Computed values

Compound & Space group & Case & Method & Remark & Result \\
\hline
LiLa$_{2}$AuO$_{2}$Se$_{2}$ & #115 & V$_\text{Au}^{0}$ defect, 32-atom cell, from the pure elements & PBEsol & - & defect formation energy 0.3 eV \\
AgAl$_{3}$As$_{2}$Se$_{2}$ & #115 & Sn$_\text{As}$ defect, 1 in 8 & TASK & doubtful & net spin magnetisation per cell 0.338 μB; highest spin magnetic moment among all atomic sites 0.105 μB \\
ordered Mg$_{0.5}$Cd$_{0.25}$Hg$_{0.25}$Se & #8 & - & MACE-MPA-0 (machine-learned potential) & - & v$_{t}$ (polycrystal) 1.772 km/s; elastic Debye temperature θ$_{D}$ 193.0 K \\
CuGe$_{2}$As$_{3}$ & #9 & (010) facet, 17.8 Å film & r2SCAN & - & WF 4.7 eV \\